DFT results

crystal & case & method & remark & (0/-1) charge transition level above the VBM of Si$_{0.5}$Ge$_{0.5}$ [eV] \\
\hline
interstitial O near the interface of SiO$_{2}$ on Si$_{0.5}$Ge$_{0.5}$(001) strained to Si & site in a-SiO$_{2}$ at 2.4 Å from interface no. 1, coordinated by 2 Si in the 0 state and by 2 Si in the -2 state & HISS & one site in one model; one charge is only metastable; the defect moves or rebonds away from this site; its depth differs with its charge; the same calculation in HSE06 missed its lab check & -0.01 \\